With rev-vdW-DF2, we obtain for MoCl3 adsorbed on Si-terminated t-MoSi2(112) (remark: some starts fell apart, so it may be short-lived) a shortest bond from adsorbate Mo to surface Si of 2.45 Å, a shortest bond from adsorbate Mo to surface Mo of 3.16 Å, a shortest bond from adsorbate Cl to surface Si of 2.19 Å and a longest Mo-Cl bond length within the adsorbate of 2.71 Å.